DFT results

Q: What does MACE-MPA-0 (machine-learned potential) give for Mg2ScTa in Pmm2, No. 25 (-2% biaxial strain in the (001) plane)?
A: The energy relative to the unstrained structure is 5.893 meV per atom and the ⟨σ_∥⟩ (tension positive) is -2.320 GPa.